Calculations on an O atom (of a hydroxyl; neighbours Zn at 1.92 Å (which has 4 O), In at 2.14 Å (4 O); H at 0.984 Å; 0.98 Å from the defect) at interstitial H (charge -1; as a hydroxyl; nearest metals Zn at 2.4 Å, Zn at 2.4 Å, In at 2.6 Å, In at 2.7 Å and Zn at 2.7 Å) in a-In-Zn-O (cation ratio In:Zn = 1:2) with DFT (r2SCAN) (remark: not checked against measurements; a learned potential made the glass; it may ionize in a larger cell; metals trap two of the electrons, and in HSE06 such forms are almost never as stable as charge +1; includes a lasting rearrangement of the glass; without the cell's charged background, about 0.2 eV higher per unit of positive charge; with the core hole its sign may differ) yield an initial-state O 1s binding energy relative to the average for oxygen in the defect-free film of 0.64 eV and an initial-state O 1s core-level shift (CLS) from the same atom's binding energy in the pristine structure of 0.27 eV.